Task: estimate the PBEsol on r²SCAN geometries result for Rh on W's site in amorphous Ni55W45 (mean over sites) (remark: the same calculation in r2SCAN missed its lab check; a learned potential made the glass; only 1 site gave a value; sites were chosen for an easy hop of the host's atom).
Answer: excess activation energy of vacancy-mediated hopping over W's own (hop barrier difference less vacancy binding) -0.38 eV

Task: estimate the RPBE on r²SCAN geometries result for Rh on W's site in amorphous W36Si14N50 (mean over sites) (remark: not checked against measurements; a learned potential made the glass; some hops don't start from their lowest state; other atoms move most in some hops; some hops differ from the host atom's; only 2 sites gave a value; sites were chosen for an easy hop of the host's atom).
Answer: excess activation energy of vacancy-mediated hopping over W's own (hop barrier difference less vacancy binding) -0.56 eV

Q: What does RPBE on r²SCAN geometries give for Ru substituted at the W position in non-crystalline Ni55W45 (mean across local environments, one per site) (remark: the same calculation in r2SCAN missed its lab check; a learned potential made the glass; only 1 site gave a value; sites were chosen for an easy hop of the host's atom)?
A: The excess activation energy of vacancy-mediated hopping over W's own (hop barrier difference less vacancy binding) is -0.20 eV.